Computed values

Compound	Space group	Method	Result
Be4OSe3	Amm2, orthorhombic	r²SCAN-L	hole effective mass m_h* harmonically averaged over directions 0.446 m0
B5NAs4	Imm2	LDA	m_e* 0.39 m0